Simulation summary

crystal; case; functional; remark; result
alpha-cristobalite SiO2 (101) surface carrying 4.9 × 10¹⁴ single silanols/cm²; band of the Hf-O stretch of OH bonded to Hf (one mode per cell) at the reacting site before the step Hf-O-H* + Hf(NMe2)4 → Hf-O-Hf(NMe2)3* + HNMe2 (earlier: HfCl4 binds at O-H and loses Cl as HCl, then H2O replaces the grafted group's Cl with OH, releasing HCl (three times)), 1.6 nm² cell; r²SCAN+rVV10; -; "mean bond length ⟨r⟩ of the stretching bonds 1.917 Å; Cartesian IFC between the bonded atoms in the bond direction 25.1 eV/Å²"
a-InGaZnO4 (6.9 OH/nm²); "band of the Hf-Cl stretch of Cl bonded to Hf (the lower in wavenumber of 2 such; one mode per cell) at the reacting site before the step O-H* + O-HfCl3* → (O)2HfCl2* + HCl (earlier: HfCl4 binds at O-H and loses Cl as HCl), 1.2 nm² cell"; r²SCAN+rVV10; one small patch, and a learned potential made the glass; "mean bond length ⟨r⟩ of the stretching bonds 2.425 Å; Cartesian IFC between the bonded atoms in the bond direction 8.4 eV/Å²"
bare Ir(111) surface; "band of the C-C stretch of CH bonded to two C and Ru (the higher in wavenumber of 2 such; 2 modes per cell) at the reacting site after the step RuCp2 → Ru(C5H5)* + C5H5*, 1.0 nm² cell"; rev-vdW-DF2; the product may have lower forms; mean bond length ⟨r⟩ of the stretching bonds 1.432 Å
Si(100)-(2×1):H,NH2 (one of each per dimer, NH2 at the same end of every dimer in a row); "band of the Si-N stretch of NH bonded to Mo and Si (mixed with the Mo-N stretch of NH bonded to Mo and Si; the lower in wavenumber of 2 such; one mode per cell) at the reacting site after the step N-H* + MoO2Cl2 → N-MoO2Cl* + HCl, 1.2 nm² cell"; rev-vdW-DF2; the product may have lower forms; mean bond length ⟨r⟩ of the stretching bonds 1.786 Å
hydroxylated m-HfO2(001) (7.6 μ-OH per nm²); "band of the O-H stretch of hydrogen-bonded OH bonded to two Hf (the lower in wavenumber of 2 such; one mode per cell) at the reacting site after the step O-H* + (O)2HfCl2* → (O)3HfCl* + HCl (earlier: HfCl4 binds at O-H and loses Cl as HCl, then the grafted group loses Cl as HCl to another O-H; one surface proton had also moved), 1.1 nm² cell"; rev-vdW-DF2; the product may have lower forms; mean bond length ⟨r⟩ of the stretching bonds 1.020 Å
(2×2)-O/Ru(0001), 0.25 ML in hcp hollow sites; "band of the C-H stretch of CH3 bonded to C (the higher in wavenumber of 2 such; one mode per cell) at the reacting site after the step ZnEt2 → ZnEt* + Et*, 1.0 nm² cell"; r²SCAN+rVV10; the product may have lower forms; "mean bond length ⟨r⟩ of the stretching bonds 1.097 Å; Cartesian IFC between the bonded atoms in the bond direction 29.1 eV/Å²"
hydroxyl-terminated MgO(111) (bridging OH, 13.1 nm⁻²); "band of the Mo-O stretch of O bonded to three Mg and Mo (mixed with the symmetric Mg-O stretch of O bonded to three Mg and Mo; skeletal bend at Mg bonded to six O; one mode per cell) at the reacting site after the step O-H* + MoO2Cl2 → O-MoO2Cl* + HCl, 0.9 nm² cell"; PBEsol; the product may have lower forms; mean bond length ⟨r⟩ of the stretching bonds 1.847 Å
OH/NH-terminated β-Si3N4(0001) (6.0 OH nm⁻², 6.0 NH nm⁻²); band of the N-H stretch of weakly hydrogen-bonded NH bonded to two Si (one mode per cell) at the reacting site after the step O-H* + SiMe3(NMe2) → O-SiMe3* + HNMe2, 1.5 nm² cell; r²SCAN+rVV10; the product may have lower forms; "mean bond length ⟨r⟩ of the stretching bonds 1.013 Å; Cartesian IFC between the bonded atoms in the bond direction 41.1 eV/Å²; hydrogen-bonding distance r(H···O) 2.32 Å"